First-principles data

LaIrGe (space group P6₃/mmc) was studied in r2SCAN, where its plasma frequency equals 4.05 eV, its rms Fermi velocity equals 4.44 ×10⁵ m/s, its resistivity times mean free path equals 14.9 ×10⁻¹⁶ Ω m², its lowest plasma frequency equals 3.36 eV, its highest plasma frequency equals 4.36 eV and its resistivity times mean free path along best axis equals 14.2 ×10⁻¹⁶ Ω m².
Within r2SCAN, HgSbF6 (space group P42/mcm) is found to have a formation energy of -2.13 eV per atom.
CaRuRhC₂ (space group I4̄m2) was studied in r2SCAN, where its states at the Fermi level per eV per atom of its element (Ca 3d) equals 0.19, its states at the Fermi level per eV per atom of its element (Ru 4d) equals 0.46, its states at the Fermi level per eV per atom of its element (Rh 4d) equals 0.25 and its states at the Fermi level per eV per atom of its element (C 2p) equals 0.29.
Within r2SCAN, TaNi₆Cu₅ (space group P2/m) is found to have a resistivity times mean free path along worst axis of 23.4 ×10⁻¹⁶ Ω m².
C₁₁H₁₀O₅ (space group P2₁) was studied in r2SCAN+rVV10, where its energy above hull equals 176 meV/atom, its cohesive energy equals 5.15 eV/atom and its density equals 1.62 g/cm³.
Within r2SCAN, Gd4CrOS6 (space group Cc) is found to have a theoretical least direct gap of 0.75 eV.
Within r2SCAN, BaGa (space group I4/mmm) is found to have a density of 5.36 g/cm³.
Within r2SCAN+rVV10, La₆Se₅S (space group C2/m) is found to have a formation energy of -2.30 eV per atom.
Within r2SCAN+rVV10 shifted to the HSE06 gap, C₇H₁₀O₄S₂ (space group Cc) is found to have a refractive index at long wavelengths of 1.70, an electronic permittivity of 2.88, a refractive index at 589 nm of 1.72, a birefringence at long wavelengths of 0.030, a birefringence at 589 nm of 0.032 and a Abbe number of 38.
Ca₂Pd₅Cu₂Ge (space group P4/mbm) was studied in r2SCAN, where its width of hyperbolic range equals 0.00 eV and its mean interband ε2 from 800 to 2500 nm equals 31.
DySnGe (space group Cmcm) was studied in r2SCAN (remark: 4f levels left out), where its theoretical band gap with spin-orbit coupling equals 0.00 eV.
MoMn₂B₄ (space group Immm) was studied in r2SCAN, where its absorption of a small sphere in water (400 to 700 nm) equals 13 μm²/μm³ and its absorption of a small sphere in water (700 to 1350 nm) equals 5.0 μm²/μm³.
Within r2SCAN+U, CoCrF₆ (space group P1̄) is found to have an electron density of states mass of 8.0 m_e, an effective density of conduction states at 300 K of 5.6e+20 per cm³, a distance to the next conduction band of its spin of 0.20 eV, a distance to the conduction bottom of the other spin of 3.76 eV, a hole mass of 9.1 m_e and a hole density of states mass of 8.9 m_e.
LiSH (lithium bisulfide) (space group Ama2) was studied in r2SCAN, where its energy above hull equals 0.0 meV/atom, its cohesive energy equals 3.16 eV/atom and its density equals 1.41 g/cm³. Measurements on LiSH (P42/mmc) find a density of 1.38 g/cm³.
Within r2SCAN, Pt₂Cu₅ (space group C2/m) is found to have a states at the Fermi level per eV per atom of its element (Pt 5d) of 0.34 and a states at the Fermi level per eV per atom of its element (Cu 3d) of 0.12.
Within r2SCAN, Sr₂ScCrAsO₃ (space group P4/nmm) is found to have a magnetic moment of 0.00 μB per atom.
Na₄PaU₃N₈ (space group R3̄m) was studied in r2SCAN, where its effective density of valence states at 300 K equals 4.1e+20 per cm³, its distance to the next valence band of its spin equals 0.15 eV and its distance to the valence top of the other spin equals 0.17 eV.
Within r2SCAN+rVV10, C₁₂H₁₀Br₄Hg₂N₄ (space group P1̄) is found to have an electron density of states mass of 4.6 m_e, an effective density of conduction states at 300 K of 2.4e+20 per cm³, a distance to the next conduction band of 0.90 eV, a hole mass of 4.0 m_e, a hole density of states mass of 5.6 m_e and an effective density of valence states at 300 K of 3.4e+20 per cm³.
Within r2SCAN+U+rVV10 shifted to the HSE06 gap, RbTiI₃ (space group C2/m) is found to have a theoretical onset above band gap of 0.17 eV, an onset of direct absorption at 10 per μm of 2.72 eV, a direct absorption at 589 nm of 0.00 per μm and an efficiency of an ideal solar cell 0.5 μm thick by direct absorption of 9.9 %.
Within r2SCAN, Pd₆ZnSb (space group P4/mmm) is found to have a nearest neighbours (Pd–Pd) of 2.73 Å, a nearest neighbours (Pd–Sb) of 2.78 Å and a nearest neighbours (Pd–Zn) of 2.78 Å.
Within r2SCAN+rVV10, Ag(PF6)2 (space group P-1) is found to have an electron mass within layers of 23 m_e, an electron density of states mass of 12 m_e, an effective density of conduction states at 300 K of 1.1e+21 per cm³, a hole mass of 13 m_e, a hole mass within layers of 9.7 m_e and a hole density of states mass of 8.9 m_e.
Within r2SCAN, Mg₃Al₂ (space group P4₁32) is found to have a permittivity at 633 nm (ε1) of -35 and a permittivity at 633 nm (ε2) of 24.
MgRu₂Ga₂ (space group P4/mbm) was studied in r2SCAN, where its quadrupole coupling size (Ru) equals 31.7 MHz, its highest NQR line (Ru) equals 9.51 MHz, its field gradient Vzz (Ga) equals -1.13 ×10²¹ V/m², its field gradient's asymmetry (Ga) equals 0.16, its quadrupole coupling size (Ga) equals 4.69 MHz and its highest NQR line (Ga) equals 2.35 MHz.
C5H5NOS (space group Pna21) was studied in r2SCAN+rVV10, where its energy above hull equals 255 meV/atom, its cohesive energy equals 4.81 eV/atom and its density equals 1.59 g/cm³.